Calculated properties

orthorhombic YCo2CP in No. 63 | r²SCAN | single-crystal elastic constant C11: 299 GPa | single-crystal elastic constant C12: 106 GPa | single-crystal elastic constant C13: 112 GPa | single-crystal elastic constant C22: 338 GPa | single-crystal elastic constant C23: 74.3 GPa | single-crystal elastic constant C33: 335 GPa
tetragonal UAu2Si2 in No. 139 | r²SCAN | V/N: 19 Å^3/atom
monoclinic C12H20N2O2S in No. 4 | r2SCAN+rVV10 | number of electrons in occupied 2p states per N atom: 3.7 | centre of gravity of the occupied N 2p states with respect to the top of the valence band: -4.50 eV | number of electrons in occupied 3p states per S atom: 4.2 | centre of gravity of the occupied S 3p states with respect to the top of the valence band: -1.62 eV
monoclinic ScPSe4 in No. 12 | HSE | calculated band gap: 1.5 eV